DFT results

Task: estimate the DFT-PBEsol result for NaLiTaNbO6 [R3, no. 146].
Answer: calculated energy band gap 3.17 eV

Task: estimate the DFT-PBEsol result for the (100) surface of orthorhombic PtSi [Pnma] (5.6 Å film).
Answer: average distance from each atom to its closest neighbor 2.366 Å, vertical distance between the film's topmost and bottommost nuclei 4.512 Å and closest atom–atom distance 2.351 Å

Q: What does DFT (LDA) give for the (11-20) facet of Ca2PI [R-3m, no. 166] (17.2 Å thin film)?
A: The IP is 4.08 eV.

Q: What does PET-MAD-S 1.6 (machine-learned potential) give for the (0001) facet of hcp Ru [P6_3/mmc, no. 194] (10.7 Å thin film)?
A: The γ_surf is 2.75 J m⁻².

Task: estimate the BLYP result for a gold substitutional on magnesium (Au_Mg) (next to 3 S and 1 Se) in Mg3S2Se [P3m1, no. 156] (1 of 12 replaced) (remark: doubtful).
Answer: total spin magnetic moment of the cell 0.960 Bohr magnetons and maximum local spin moment 0.283 Bohr magnetons

Task: estimate the HSEsol result for the (11-20) facet of In2AlP2As [P3m1, no. 156] (4.1 Å thin film).
Answer: calculated minimum vertical band gap 2.685 eV

Task: estimate the DFT-HSE06 result for the (11-20) facet of AlB3P2As2 [R3m, no. 160] (8.5 Å thin film).
Answer: calculated minimum vertical band gap 1.625 eV

Task: estimate the DFT-PBE result for ScAlN2 [P3m1, no. 156].
Answer: calculated energy band gap 3.13 eV

Q: What does DFT-r2SCAN give for the (110) facet of SrCaPBr [P4/mmm, no. 123] (9.2 Å thin film)?
A: The IP is 3.40 eV.

Task: estimate the optB88-vdW result for the (100) facet of TiSi2-type TiGe2 (3.8 Å thin film).
Answer: electronic DOS in a window of about ±0.2 eV centered on the Fermi energy 0.647 states/eV per atom

Q: What does DFT-r2SCAN give for the (10-10) facet of wurtzite GaN (8.3 Å thin film) (remark: doubtful: it includes the strain energy of another functional's geometry)?
A: The γ_surf is 2.02 J m⁻².

Q: What does DFT-r2SCAN give for Li4Si2PN3 [Amm2, no. 38]?
A: The effective mass of electrons is 0.36 m0.

Q: What does DFT (LDA) give for a free-standing 2D crystal of InGaSe2 [P-3m1, no. 164] (1-layer-thick film) (remark: doubtful)?
A: The electron affinity (EA) is 4.82 eV.

Task: estimate the DFT-PBEsol result for the (11-20) facet of RhCo [R-3m, no. 166] (7.8 Å thin film).
Answer: γ_surf 2.63 J m⁻²

Task: estimate the DFT-PBEsol result for Zn5S2Se2Te [Imm2, no. 44].
Answer: min. optical phonon freq. at Γ (imag. as negative) 47.53 cm-1

Task: estimate the DFT-PBEsol result for the (100) surface of rutile VO2 [P42/mnm] (6.8 Å film).
Answer: γ_surf 0.77 J m⁻²